DFT results

We ran DFT (PBE) on RuCoNiSi6 [P3m1] (+3% biaxial strain in the (0001) plane, other dimensions held) and found that its density of states within about 0.2 eV of the Fermi energy is 0.389 states/eV per atom.